Calculated properties

| crystal | system | functional | remark | quadrupole coupling C_Q of ¹⁷O [MHz] |
|---|---|---|---|---|
| InGaZnO4 in the amorphous state | O atom (bonded to 1 Ga and 2 Zn; 3.92 Å from the defect) at an O vacancy (charge +2; the missing O was bonded to 1 In, 1 Ga and 2 Zn; nearest metals Zn at 1.9 Å, Ga at 2.1 Å, Zn at 2.5 Å, In at 3.0 Å and Ga at 3.1 Å) | HSE06 on r2SCAN geometries | such values missed their lab check; a learned potential made the glass | 5.69 |